Bi2TeS2 [P3m1, trigonal] | DFT-r2SCAN | ρ 6.68 g cm⁻³ | energy relative to competing phases 21 meV per atom | crystal binding energy relative to isolated atoms 2.91 eV atom⁻¹
CaOHF [P21/m, monoclinic] | DFT-r2SCAN | ρ 2.79 g cm⁻³ | energy relative to competing phases 12 meV per atom | crystal binding energy relative to isolated atoms 4.88 eV atom⁻¹
TiO5Se [Pnma, orthorhombic] | DFT-r2SCAN | ρ 3.29 g cm⁻³ | energy relative to competing phases 38 meV per atom | crystal binding energy relative to isolated atoms 4.79 eV atom⁻¹
ordered Zr0.25Ti0.75C [Pm-3m, cubic] | DFT-r2SCAN | ρ 5.36 g cm⁻³ | energy relative to competing phases 84 meV per atom | crystal binding energy relative to isolated atoms 7.18 eV atom⁻¹ | density of states at the Fermi level 0.12 per eV per atom
InAuBe2Te4 [I-4, tetragonal] | DFT-r2SCAN | ρ 6.38 g cm⁻³ | energy relative to competing phases 43 meV per atom | crystal binding energy relative to isolated atoms 3.17 eV atom⁻¹
GaZrRh2 [I4/mmm, tetragonal] | DFT-r2SCAN | ρ 9.81 g cm⁻³ | density of states at the Fermi level 0.26 per eV per atom
defect chalcopyrite mercury indium selenide | r²SCAN+rVV10 | ρ 6.20 g cm⁻³ | energy relative to competing phases -22 meV per atom | crystal binding energy relative to isolated atoms 2.98 eV atom⁻¹; vs measured: density = 6.2 g/cm³
Ti2DyO5 [Pbam, orthorhombic], spin-restricted | DFT-r2SCAN | ρ 6.09 g cm⁻³ | density of states at the Fermi level 0.602 per eV per atom